Within HSE06 ΔSCF on r2SCAN+rVV10 geometries, a Cl atom (bonded to Mo, and to Al of the surface; one of 2 alike) of intact adsorbed MoOCl4 on bare α-Al2O3(0001) (coverage 0.73 per nm²) (remark: its lab check passed, but had no case like this; partly dissociated, with a bond stretched by over 18%; a bond of the surface opens) is found to have a Cl 2p3/2 core ionization energy (relative to the vacuum level of the surface with no adsorbate, calibrated using one experimental peak) of 204.53 eV.

A Cl atom (bonded to Mo; one of 4 alike) of intact adsorbed MoOCl4 on α-cristobalite SiO2(101) surface with 4.9 single silanol groups per nm² (adsorbed at an areal density of 0.61/nm²) was studied in PBEsol ΔSCF on r2SCAN+rVV10 geometries (remark: its lab check passed, but had no case like this), where its Cl 2p3/2 core ionization energy (relative to the vacuum level of the surface with no adsorbate, calibrated using one experimental peak) equals 204.72 eV.

A Cl atom (in ClGe; bonded to Ge) of reacted GeCl4 (split into ClGe (on Ru) and 3 × Cl (on Ru)) on clean Ru(0001) (adsorbed at an areal density of 0.99/nm²) was studied in r2SCAN ΔSCF on r2SCAN+rVV10 geometries (remark: its lab check passed, but had no case like this; other products may be lower; a charge-transfer final state, so the main line may lie higher), where its Fermi-referenced Cl 2p3/2 XPS binding energy calibrated to a single measured peak equals 198.23 eV.